Computed values

crystal & system & theory & remark & result \\
\hline
a-InGaZnO (In:Ga:Zn = 1:2:1) & Ga atom (bonded to 4 O at 1.79 to 1.88 Å), quenched structure 5, no defects & r²SCAN & such values missed their lab check; a learned potential made the glass & quadrupole coupling C_Q of ⁷¹Ga -20.9 MHz; field-gradient asymmetry η 0.44 \\
initially clean Al(110) surface with Cl at a coverage of 4.4 × 10¹⁴ cm⁻² & recoil ejection of Al from the surface, out-of-plane outward kick to Al, recoil energy 10.26 eV, surface bonds 7 Al-Al and 2 Al-Cl, 2.12 Å below the highest atom, 0.90 nm² cell, T 0 K, one MD run & r2SCAN molecular dynamics & - & gain in potential energy (at 6.36 fs) 0.83 eV; gain in potential energy (at 13.4 fs) 3.53 eV; gain in potential energy (at 21.08 fs) 4.37 eV; gain in potential energy (at 34.41 fs) 2.92 eV; gain in potential energy (at 50.57 fs) 3.71 eV; gain in potential energy (at 68.32 fs) 4.87 eV \\